First-principles data

crystal; space group; system; experiment; method; remark; result
Au3Pd3V2; Fmmm; -; -; LDA; -; net moment 0.65 μB per atom
AgPdSn4; P4/mmm; Ge_Sn, 1/16 substitution; -; r²SCAN; -; density of states within about 0.4 eV of the Fermi level 0.443 states/eV per atom
Ca4SeTe3; Pm-3m; Te_Se⁰, 32-atom supercell, referenced to the pure elements; -; HSE06; -; defect formation energy 0.40 eV
potassium tetrafluoropalladate(II) (K2PdF4); C2/m; (110) surface plane, 15.0 Å thick film; -; MS1; -; electron affinity 1.99 eV
SrB2PtO6; R-3; Ge substituting for B, 1 in 8; -; r²SCAN; -; substitution energy 4.05 eV
NiP2Y; I-4m2; -; -; HSE06; doubtful: it includes the strain energy of another functional's geometry; energy of formation -1.15 eV per atom
AgC2Rb; P4/mmm; (110) surface plane, 9.5 Å thick film; -; HSE06; -; ionization potential 5.60 eV
WAlO4; Cmmm; Br substituting for W, 1 in 4; -; LDA; doubtful: the average over energy may be far from the value at the Fermi level itself, and can even change the other way; density of states within about 0.4 eV of the Fermi level 0.224 states/eV per atom
Fe5Co6Ga; Immm; neutral Fe vacancy (site 1 of 3), 24-atom cell, from the pure elements; -; PBEsol; -; defect formation energy 2.00 eV
chalcopyrite BCuS2; -; Sn_B, 1/8 substitution; -; HSE06; doubtful: it includes the strain energy of another functional's geometry; substitution energy 2.63 eV
Ir2Pt; P-3m1; (0001) surface plane, 20.0 Å thick film; -; rev-vdW-DF2; -; density of states within about 0.2 eV of the Fermi level 1.347 states/eV per atom
Ca3VN3; Cmcm; Co substituting for V, 1 in 4; -; r²SCAN; -; "lattice constant a 8.497 Å; lattice constant b 10.30 Å; lattice constant c 5.019 Å; mean distance from the doped site to its 3 nearest neighbours 1.844 Å; change in volume per atom -0.876 %"
As4Ga3In3Sb2; Pm; Vac_Ga⁰ (site 3 of 3), 24-atom supercell, referenced to the pure elements; -; PBEsol; -; defect formation energy 1.76 eV
C5Si2TiW2; R3m; -; -; HSE06; -; density of states within about 0.4 eV of the Fermi level 0.280 states/eV per atom
V4Al5; I4/mmm; (001) surface, 3.5 Å film; -; HSE06; -; computed band gap 0.00 eV
LaMgNO; Pmc21; -; -; LDA; -; "computed widest gap near the Fermi level 0.926 eV; computed gap between filled and empty levels 0.926 eV"
Ag2GaS3; Cc; (010) surface, 12.0 Å film; -; PBEsol; -; density of states within about 0.2 eV of the Fermi level 0.654 states/eV per atom
Cd3STe3Zn; Amm2; Zn_S⁰, 32-atom supercell, referenced to the pure elements; -; r2SCAN+rVV10; -; defect formation energy 3.54 eV
CHfSbZr; P-3m1; C_i⁰, calculated in a cell of 32 atoms; -; SG4; -; density of states within about 0.4 eV of the Fermi level 0.439 states/eV per atom
HfTi3C2N2; P4/mmm; Ru substituting for Ti (next to 4 C and 2 N), 1 in 12; -; r²SCAN; -; density of states within about 0.4 eV of the Fermi level 0.323 states/eV per atom
Hf2N3Zr2; Cm; -; -; r²SCAN; doubtful: this method may have relaxed the cell to another structure than the given one; density of states within about 0.4 eV of the Fermi level 0.410 states/eV per atom
PbPt12Sn3; Im-3m; -; -; PET-OMAD-S (machine-learned potential); -; energy of formation -0.32 eV per atom
CoPdNi; C2/m; (100) surface, 10.6 Å film; -; r2SCAN+rVV10; -; work function 4.67 eV
Al2Co3Nb4Ru; C2; -; -; PET-OMat-S (machine-learned potential); -; energy of formation -0.24 eV per atom
PdS4Sn; P2/m; 2D slab, 2-layer slab; -; HSE06+D3; -; ionization potential 6.93 eV
Cu2HgSiS2Te2; C2; -; -; HSE06; -; "computed widest gap near the Fermi level 1.094 eV; computed gap between filled and empty levels 1.094 eV"
La2Pd2Zn; C2/m; -; -; MACE-MPA-0 (machine-learned potential); -; volume 23.4 Å³ per atom
AsIn5NP3; R3m; (11-20) surface plane, 8.1 Å thick film; -; r²SCAN; -; computed band gap 1.07 eV
Mo3Nb; Fm-3m; (110) surface plane, 4.5 Å thick film; -; r²SCAN; -; "mean distance to the nearest neighbour 2.568 Å; distance between the film's outermost nuclei 2.319 Å; shortest distance between two atoms 2.540 Å"
CoO6Te2Zn; P21/c; -; -; PBE0; -; computed band gap 4.59 eV
MoI3; Pmmn; neutral I vacancy (site 3 of 4), 32-atom cell, Mo-rich; -; HSE06; doubtful: it includes the strain energy of another functional's geometry; defect formation energy 1.65 eV
rock-salt NaCl; Fm-3m; neutral Cl vacancy, 32-atom cell; undoped NaCl (NaCl structure, Fm-3m): band gap = 8.61 eV; PBEsol; -; "computed widest gap near the Fermi level 3.883 eV; computed gap between filled and empty levels 0.326 eV"